* bare (010) surface of NiSi (space group Pnma, b < a and b < c), O atom (bonded to C, and to Si of the surface; accepting an H bond from O) of intact adsorbed hexafluoroacetylacetone (enol), at a coverage of 0.89/nm²: r²SCAN ΔSCF on r²SCAN+rVV10 geometries (remark: its lab check passed, but had no case like this; the thin slab distorts; the surface is metastable, as it has a lower form) EB(O 1s) (EF = 0, calibrated to one experimental line) 532.34 eV
* the aqueous cleavage of the Si-Sb bond of SiH2(OH)-SbH2 (a cluster model of antimony-doped silicon) by HF, 3 further explicit waters, etchant at 1 mol/L, associative path: B3LYP-D4/C-PCM (remark: this method missed its lab check) G(top) − G(bottom) at 25 °C for the two points that set the ωB97M-V barrier 63.9 kJ mol⁻¹
* Σ51 (117)[1-10] symmetric tilt grain boundary in fluorite CoSi2: LAK + Landauer transport (remark: the same calculation in r2SCAN missed its lab check on pure metals' clean boundaries; may depend on the cell's size) areal resistance 2.05 fΩ m², 1 − T̄ (T̄ = mean electron transmission probability) 61.6 %, Landauer conductance per unit cross-sectional area 0.3011 ×10¹⁵ S/m²
* [Y(H2PO4)(H2O)7]2+ cation in aqueous media, square antiprismatic, singlet, ligand bound by 1 phosphoryl O, protonated at phosphoryl O ×2; ligand, in any protonation state: phosphate: B3LYP-D4/C-PCM with no outer waters bond length from Y to the ligand's phosphoryl O 2.289 Å, distance from Y to the nearest coordinated water oxygen 2.404 Å, longest Y–water bond distance 2.441 Å